DFT results

[r2SCAN+rVV10] w-ZnS:Mg with Mg at 33.3% of cation sites, zero pressure, single Zn32Mg16S48 SQS realization, uniform (no nucleation or domain walls) switching through the layered hexagonal structure: spontaneous polarization (half the charge switched along c) = 61.1 μC/cm², mean travel of the anions relative to the cations = 1.567 Å, effective charge of an anion over its travel = -1.98 e
[LDA] w-GaN:Gd with Gd at 33.3% of cation sites, 0% biaxially strained (0001) film, disorder represented by a single Ga32Gd16N48 SQS, concerted polarization flip through the flat-layered hexagonal structure: spontaneous polarization (half the charge switched along c) = 109.5 μC/cm²
[r2SCAN+rVV10] wurtzite ZnO doped with Y (12.5% of cation sites), charge-compensated by cation vacancies (6.25% of cation sites), zero pressure, single Zn39Y6O48 SQS realization, uniform (no nucleation or domain walls) switching through the layered hexagonal structure (remark: includes an atom's hop to another site): spontaneous polarization (half the charge switched along c) = 87.7 μC/cm², mean travel of the anions relative to the cations = 1.307 Å, effective charge of an anion over its travel = -2.00 e